Calculated properties

HfCu₂ (space group I4/mmm), (110)-oriented surface, slab thickness = 9.2 Å by DFT (PBEsol) => workfunction 4.42 eV
Ba2As (space group I4/mmm), (100) surface, 7.4 Å film by HSE06 hybrid DFT => workfunction 2.46 eV
MoNiB2 (space group P21/m), (010) surface, 9.1 Å film by mBEEF => workfunction 5.03 eV
ScHfIr₂, (100)-oriented slab, approx. thickness: 9 Å, orientation: {110} (parent cubic basis), substitution: Rh for outermost Ir by r2SCAN meta-GGA => workfunction 4.16 eV
V₄InC₂Sb (space group P6̄m2), (112̄0)-oriented surface, slab thickness = 4.6 Å by r2SCAN+SOC => workfunction 4.26 eV
Ti₂In₅ (space group P4/mbm), (100)-oriented surface, slab thickness = 14.9 Å by HSEsol => workfunction 3.97 eV
VGeSb (space group P4/nmm), (100) surface, 9.0 Å film by HSE06 hybrid DFT (remark: doubtful) => workfunction 4.27 eV
TiNbMnRu (space group F-43m), (110) surface, 4.3 Å film by r2SCAN meta-GGA (remark: doubtful) => workfunction 4.32 eV
MoAl2 (space group Cmcm), (001) surface, 9.2 Å film by r2SCAN+D3(BJ) => workfunction 4.32 eV
CaPdPtGe₂ (space group P4/nmm), (100)-oriented surface, slab thickness = 8.6 Å by DFT-LDA => workfunction 4.09 eV
HfZr₂Rh₃ (space group Immm), (001)-oriented surface, slab thickness = 14.9 Å by DFT-LDA => workfunction 3.55 eV
Nb₃WMo₈ (space group Immm), (001)-oriented surface, slab thickness = 4.7 Å by HSEsol => workfunction 3.84 eV
NbVRu₂ (space group P4/mmm), (110)-oriented surface, slab thickness = 4.1 Å by MS-B86bl => workfunction 4.34 eV
Ta₅Mo₂, (0001)-oriented slab, ≈13-Å-thick layer, film plane {111} in the underlying cubic frame by HSE06 hybrid DFT => workfunction 3.61 eV
hR24-tungsten triboride (space group R3̄m), (101̄0)-oriented surface, slab thickness = 7.5 Å by HSE06 hybrid DFT => workfunction 5.58 eV
ZrTiPd (space group P4/mmm), (110)-oriented surface, slab thickness = 9.0 Å by DFT (PBEsol) => workfunction 3.91 eV
ThZn₄ (space group I4/mmm), (100)-oriented surface, slab thickness = 4.2 Å by HSEsol => workfunction 4.21 eV
V₄ZnAlC₂ (space group P6̄m2), (112̄0)-oriented surface, slab thickness = 4.3 Å by DFT-LDA => workfunction 4.04 eV
Lu₂Au₂In (space group P4/mbm), (100)-oriented surface, slab thickness = 11.6 Å by HISS => workfunction 3.66 eV
HfZr3CN3 (space group P4mm), (110) surface, 9.1 Å film by r2SCAN+SOC => workfunction 2.29 eV
Zr₃SnN (space group Cmcm), (100)-oriented surface, slab thickness = 5.1 Å by DFT-LDA => workfunction 3.36 eV
TaCo₂Al₅ (space group I4/mmm), (100)-oriented surface, slab thickness = 7.8 Å by r2SCAN meta-GGA => workfunction 4.63 eV
TiB (space group Pnma), (110) surface, 4.1 Å film by r2SCAN meta-GGA => workfunction 3.95 eV
TiVMoCo (space group P4mm), (110)-oriented surface, slab thickness = 6.4 Å by DFT-LDA => workfunction 4.76 eV